## Ba6Ga5N(0001) (space group No. 167), outermost layer half a plane of N, subsurface Ga
r²SCAN results
vacuum work function: 2.40 eV

## aluminum nitride (space group No. 136), hole trapped by its own lattice distortion
r²SCAN results
remark: no self-trapped carrier was found
self-trapping energy EST: 0.00 eV

## (ScxIn1−x)2Si2O7 (x = 0.35) (space group No. 12), random-alloy phase
r²SCAN results
mixing energy per atom (ΔE_mix): 2.1 meV per atom
alloy interaction parameter: 0.050 eV per shared site
crystal density: 4.45 g/cm3
excess volume over the linear Vegard interpolation between end members: 0.1 %

## SrZn2Sb2 (space group No. 164), zinc monovacancy, in the growth limit that most favours this defect
r²SCAN+rVV10 with HSE06 band edges results
defect formation energy E^f for a mid-gap Fermi level: 0.60 eV